Calculated properties

Formula, Space group, System, Method, Result
Hf3TiC2N2, P-6m2, -, HSE, lowest zone-centre optic mode frequency (negative when imaginary) 75.79 cm⁻¹
cubic SrPd₇, #225, -, GGA-PBEsol, lowest zone-centre optic mode frequency (negative when imaginary) 86.56 cm⁻¹; electron-phonon coupling constant λ 0.278; electron mean free path λ (300 K) 5.646 nm
AcSCl, F-43m, -0.5% biaxial strain in the (111) plane, BEEF-vdW, lowest zone-centre optic mode frequency (negative when imaginary) 142.8 cm⁻¹
HfZrPtS6, P3m1, -, r2SCAN+rVV10, lowest zone-centre optic mode frequency (negative when imaginary) 22.84 cm⁻¹
tetragonal Cu₂InGa, #123, -, GGA-PBEsol, lowest zone-centre optic mode frequency (negative when imaginary) 80.15 cm⁻¹
tetragonal Sr₂RuZnO₆, #87, -, r²SCAN, lowest zone-centre optic mode frequency (negative when imaginary) 50.90 cm⁻¹
tetragonal Mo₄PdSi₅, #123, -, GGA-PBEsol, lowest zone-centre optic mode frequency (negative when imaginary) 28.54 cm⁻¹
orthorhombic SrGa₂S₂Se₂, #66, -, PET-MAD-S 1.6+D3(BJ) (machine-learned potential), lowest zone-centre optic mode frequency (negative when imaginary) 55.16 cm⁻¹; average κ_L at 300 K 2.839 W/(m·K); average κ_L at 300 K (isotopically pure) 2.882 W/(m·K)